We ran transition-state theory on r2SCAN+rVV10 on MoCl5 adsorbed on a full inhibitor layer of acetic acid (bound by AcOH + OH* → C2H3O2* + H2O; 3.4 per nm²) on OH-terminated amorphous SiO2 (4.1 OH nm⁻²) (lateral cell area 1.45 nm², under 10 Pa of gas) (remark: not checked against measurements; one patch of a glass that a learned potential made; the slab has a lower form; with estimated vibrations) and found that its base-10 logarithm of the equilibrium fractional coverage of the intact adsorbate at 400 °C, without reactions is -5.1. When (2,4-dimethylpentadienyl)(ethylcyclopentadienyl)ruthenium adsorbed on (0001) surface of β-Si3N4 with 6.0 OH and 6.0 NH groups per square nanometre (lateral cell area 1.50 nm², under 10 Pa of gas) is calculated with transition-state theory on ωB97M-V//r2SCAN+rVV10 (remark: not checked against measurements; the slab has a lower form), the base-10 logarithm of the equilibrium fractional coverage of the intact adsorbate at 250 °C, without reactions is -4.4. When (diisopropylamino)silane adsorbed on pristine Ru(0001) (lateral cell area 1.01 nm², under 10 Pa of gas) is calculated with transition-state theory on r2SCAN+rVV10 (remark: a lower, reacted state exists), the base-10 logarithm of the equilibrium fractional coverage of the intact adsorbate at 250 °C, without reactions is -3.4. When bis(tert-butylimido)bis(dimethylamido)molybdenum adsorbed on a full inhibitor layer of (dimethylamino)trimethylsilane (bound by SiMe3(NMe2) + H* → SiC3H9* + C2H7N; 2.7 per nm²), less one molecule per cell, on OH-terminated amorphous Al2O3 (7.2 OH nm⁻²) (lateral cell area 1.11 nm², under 10 Pa of gas) is calculated with transition-state theory on ωB97M-V//r2SCAN+rVV10 (remark: not checked against measurements; crowded by its periodic images; one patch of a glass that a learned potential made; the slab has a lower form; with estimated vibrations), the base-10 logarithm of the equilibrium fractional coverage of the intact adsorbate at 250 °C, without reactions is -4.5. When HfI4 adsorbed on a full inhibitor layer of 3-hexyne (bound by hexyne → C6H9* + ½ H2; 3.4 per nm²), less one molecule per cell, on pristine W(110) (lateral cell area 1.48 nm², under 10 Pa of gas) is calculated with transition-state theory on rev-vdW-DF2//r2SCAN+rVV10 (remark: not checked against measurements; with estimated vibrations), the base-10 logarithm of the equilibrium fractional coverage of the intact adsorbate at 250 °C, without reactions is -8.4.